At the HSE06 ΔSCF on r2SCAN+rVV10 geometries level, a Hf atom (in Cl2HHfO; bonded to O and 2 Cl, and to 2 O of the surface) of the adsorbed product of the step O-HfCl3* + H2O → O-HfCl2(OH)* + HCl (earlier: HfCl4 binds at O-H and loses Cl as HCl) on amorphous HfO2 bearing 6.7 OH groups per square nanometer (adsorbed at an areal density of 0.84/nm²) (remark: not checked against measurements; one small patch, and a learned potential made the glass; the product may have lower forms; less sure for a transition metal in a compound) shows a Hf 4f7/2 CLS relative to Hf coordinated to 4 Cl in an isolated HfCl4 molecule of -3.00 eV.